Calculated properties

bond scission of adsorbed CF₂O that gives CFO* and F* on ruthenium (0001)
functional: harmonic transition-state theory on RPBE//rev-vdW-DF2
log10 kf(200 °C) in s⁻¹: 11.5
log10 kf(300 °C) in s⁻¹: 11.7
log10 kf(400 °C) in s⁻¹: 11.8
log10 of the reverse rate coefficient in s⁻¹ per surface site at 300 °C, for unit coverages of the reacting species: 2.4
log10 of the reactive sticking probability at 300 °C: -5.7

the reaction Mo(CH2CHCH2)(Cp)* → Mo(Cp)* + CH2CHCH2* on Mo(110)
functional: harmonic transition-state theory on optB88-vdW//rev-vdW-DF2
remark: the same calculation in rev-vdW-DF2 missed its lab check on barriers
log10 kf(200 °C) in s⁻¹: 7.7
log10 kf(300 °C) in s⁻¹: 8.7
log10 kf(400 °C) in s⁻¹: 9.3
log10 of the reverse rate coefficient in s⁻¹ per surface site at 300 °C, for unit coverages of the reacting species: 6.9